Crystal & Case & Theory & Remark & Result \\
\hline
a-InGaZnO (In:Ga:Zn = 2:1:3) & O atom (bonded to 1 In, 1 Ga and 2 Zn; 3.73 Å from the defect) at interstitial H (charge -1; as a hydroxyl; nearest metals In at 2.3 Å, In at 2.5 Å, Zn at 2.5 Å, Zn at 2.6 Å and Zn at 2.7 Å) & LAK on r²SCAN geometries & such values missed their lab check; a learned potential made the glass; metals trap two of the electrons, and in HSE06 such forms are almost never as stable as charge +1; the sign means little, as η is near 1 & C_Q(¹⁷O) -2.22 MHz \\
a-InGaZnO (In:Ga:Zn = 1:3:2) & O atom (bonded to 3 Ga; to 2 Ga and 1 Zn without the defect; 2.01 Å from the defect) at an O vacancy (charge +2; the missing O was bonded to 2 Ga and 1 Zn; nearest metals Ga at 1.9 Å, Zn at 2.1 Å, Ga at 2.6 Å, Ga at 3.2 Å and Zn at 3.3 Å) & HSE06 on r²SCAN geometries & such values missed their lab check; a learned potential made the glass & C_Q(¹⁷O) 6.18 MHz \\
a-InGaZnO (In:Ga:Zn = 1:2:1) & O atom (bonded to 2 In and 1 Ga; 2.86 Å from the defect) at an O vacancy with two H 2.2 and 4.7 Å away (charge +2; as one H on metal and a hydroxyl; the missing O was bonded to 2 In, 1 Ga and 1 Zn; the metals nearest to the vacant site are Zn at 2.0 Å, Ga at 2.1 Å, In at 2.5 Å, In at 2.9 Å and Ga at 3.2 Å) & LAK on r²SCAN geometries & such values missed their lab check; a learned potential made the glass & C_Q(¹⁷O) 4.42 MHz \\
amorphous indium-zinc oxide (1:2 In:Zn) & O atom (bonded to 1 In and 3 Zn; 3.16 Å from the defect) at an O vacancy (charge +2; the missing O was bonded to 1 In and 3 Zn; nearest metals Zn at 2.5 Å, In at 2.8 Å, Zn at 2.9 Å, Zn at 3.0 Å and Zn at 3.1 Å) & HSE06 on r²SCAN geometries & such values missed their lab check; a learned potential made the glass & C_Q(¹⁷O) 2.09 MHz \\
InGaZnO$_{4}$ (amorphous, quench rate = 3 K/ps) & O atom (bonded to 1 In, 1 Ga and 1 Zn; 3.51 Å from the defect) at interstitial H (charge -1; as a hydroxyl; nearest metals Zn at 2.5 Å, In at 2.5 Å, Zn at 2.5 Å, In at 2.6 Å and Zn at 2.6 Å) & DFT (r2SCAN) & such values missed their lab check; a learned potential made the glass; it may ionize in a larger cell; metals trap two of the electrons, and in HSE06 such forms are almost never as stable as charge +1; includes a lasting rearrangement of the glass & C_Q(¹⁷O) 5.45 MHz; η (EFG) 0.10 \\
amorphous gallium-zinc oxide (2:1 Ga:Zn) & O atom (bonded to 3 Ga at 1.81 to 2.07 Å), defect-free quenched configuration #8 & DFT (r2SCAN) & such values missed their lab check; a learned potential made the glass; the sign means little, as η is near 1 & C_Q(¹⁷O) -5.44 MHz; η (EFG) 0.98 \\
a-InGaZnO (In:Ga:Zn = 5:1:3) & O atom (bonded to 4 In; 2.97 Å from the defect) at an O vacancy holding one H (charge -1; as H on metal; the missing O was bonded to 3 In and 1 Zn; nearest metals In at 1.6 Å, In at 2.0 Å, Zn at 2.1 Å, In at 2.7 Å and In at 3.4 Å) & DFT (r2SCAN) & such values missed their lab check; a learned potential made the glass; it may ionize in a larger cell; metals trap two of the electrons, and in HSE06 such forms are almost never as stable as charge +1 & C_Q(¹⁷O) 2.91 MHz; η (EFG) 0.23 \\
a-InGaZnO (In:Ga:Zn = 3:2:1) & O atom (bonded to 3 In and 1 Ga; 2.68 Å from the defect) at an O vacancy holding one H (charge -1; as H on metal; the missing O was bonded to 3 In; nearest metals In at 1.9 Å, In at 2.0 Å, In at 2.4 Å, In at 3.0 Å and Ga at 3.5 Å) & DFT (r2SCAN) & such values missed their lab check; a learned potential made the glass; metals trap two of the electrons, and in HSE06 such forms are almost never as stable as charge +1; the sign means little, as η is near 1 & C_Q(¹⁷O) 1.99 MHz; η (EFG) 0.96 \\
amorphous indium-gallium oxide (1:5 In:Ga) & O atom (bonded to 1 In and 2 Ga; 2.54 Å from the defect) at an O vacancy (charge 0; the missing O was bonded to 3 Ga; nearest metals Ga at 1.9 Å, Ga at 2.2 Å, Ga at 2.4 Å, Ga at 2.6 Å and Ga at 3.9 Å) & HSE06 on r²SCAN geometries & such values missed their lab check; a learned potential made the glass & C_Q(¹⁷O) 6.05 MHz \\
amorphous gallium-zinc oxide (1:2 Ga:Zn) & O atom (bonded to 1 Ga and 2 Zn; 3.57 Å from the defect) at interstitial H (charge +1; as a hydroxyl; nearest metals Zn at 2.4 Å, Zn at 2.5 Å, Zn at 2.6 Å, Zn at 3.2 Å and Zn at 3.2 Å) & DFT (r2SCAN) & such values missed their lab check; a learned potential made the glass & C_Q(¹⁷O) -3.47 MHz; η (EFG) 0.69 \\
amorphous indium-gallium oxide (2:1 In:Ga) & O atom (bonded to 4 In; 3.71 Å from the defect) at an O vacancy holding one H (charge +1; as H on metal; the missing O was bonded to 2 In and 1 Ga; nearest metals Ga at 1.9 Å, In at 2.1 Å, In at 2.2 Å, In at 3.4 Å and In at 3.6 Å) & DFT (r2SCAN) & such values missed their lab check; a learned potential made the glass & C_Q(¹⁷O) 2.62 MHz; η (EFG) 0.71 \\
amorphous gallium-zinc oxide (1:1 Ga:Zn) & O atom (bonded to 1 Ga and 2 Zn; 2.92 Å from the defect) at an O vacancy holding one H (charge +1; as H on metal; the missing O was bonded to 2 Ga and 1 Zn; nearest metals Zn at 1.9 Å, Ga at 2.0 Å, Ga at 3.1 Å, Zn at 3.3 Å and Zn at 3.5 Å) & LAK on r²SCAN geometries & such values missed their lab check; a learned potential made the glass & C_Q(¹⁷O) 3.68 MHz \\
a-InGaZnO (In:Ga:Zn = 10:1:1) & O atom (bonded to 3 In and 1 Ga; 2.46 Å from the defect) at an O vacancy holding two H (charge +2; as one H on metal and a hydroxyl; the missing O was bonded to 2 In and 1 Ga; nearest metals Ga at 1.8 Å, In at 2.0 Å, In at 2.3 Å, In at 3.2 Å and In at 3.5 Å) & DFT (r2SCAN) & such values missed their lab check; a learned potential made the glass & C_Q(¹⁷O) -4.01 MHz; η (EFG) 0.50 \\
amorphous indium-gallium oxide (1:2 In:Ga) & O atom (bonded to 2 In and 1 Ga; 2.92 Å from the defect) at interstitial H (charge -1; as a hydroxyl; nearest metals Ga at 2.4 Å, Ga at 2.5 Å, Ga at 2.5 Å, In at 2.9 Å and Ga at 3.2 Å) & HSE06 on r²SCAN geometries & such values missed their lab check; a learned potential made the glass; metals trap two of the electrons, and in HSE06 such forms are almost never as stable as charge +1 & C_Q(¹⁷O) -4.75 MHz \\
amorphous In-Ga-Zn oxide (In:Ga:Zn = 2:3:1) & O atom (bonded to 2 Ga and 1 Zn; 2.60 Å from the defect) at interstitial H (charge -1; as H on metal; nearest metals Ga at 1.6 Å, Ga at 2.3 Å, Ga at 2.5 Å, Ga at 2.7 Å and Ga at 3.0 Å) & DFT (r2SCAN) & such values missed their lab check; a learned potential made the glass; usually not the lowest form at this charge & C_Q(¹⁷O) 4.65 MHz; η (EFG) 0.67 \\
amorphous gallium-zinc oxide (1:5 Ga:Zn) & O atom (bonded to 4 Zn; 3.48 Å from the defect) at interstitial H (charge +1; as a hydroxyl; nearest metals Zn at 2.5 Å, Zn at 2.5 Å, Zn at 2.6 Å, Zn at 2.8 Å and Zn at 2.9 Å) & HSE06 on r²SCAN geometries & such values missed their lab check; a learned potential made the glass; includes a lasting rearrangement of the glass & C_Q(¹⁷O) 2.32 MHz \\